With r²SCAN, we obtain for the (010) facet of monoclinic Mo$_2$AgTmO$_8$ in P2/c an E$_{surf}$ of 0.38 J m-2. Calculations on the (001) facet of tetragonal Al$_3$AgAs$_2$Se$_2$ in P$\bar{4}$m2 with HSE06, as a correction to r2SCAN+rVV10 yield a HSE06 ionisation potential (IP) for the lowest-energy facet of 5.31 eV and a depth of the HSE06 conduction band minimum below the vacuum level of 3.14 eV. Calculations on the (013) surface of KAg2Te2 in P21/m with r2SCAN+rVV10 yield a work function of 4.59 eV. With r2SCAN+rVV10, we obtain for the (11$\bar{2}$0) facet of trigonal ZnMgO$_2$ in P3m1 a valence band maximum below the vacuum level of 5.84 eV. Calculations on cubic AlHfRh$_2$ in Fm$\bar{3}$m with r²SCAN (remark: the magnetic order is undecided) yield a magnetization M of 0.07 μB/atom. Calculations on La3Zn3Al2 in Cmcm with r²SCAN yield a magnetization M of 0.00 μB/atom. Calculations on tetragonal Zn$_2$Mn$_5$Si in I4/mmm with r²SCAN yield a calculated density of 7.01 g/cm^3, a formation energy with respect to competing phases of 64 meV/atom, an energy of cohesion of 3.10 eV per atom and a D(E$_F$) of 0.62 per eV per atom. With r2SCAN+rVV10, we obtain for triclinic RuGa$_{11}$Se$_{30}$ in P1 (remark: the magnetic order is undecided) a magnetization M of 0.02 μB/atom.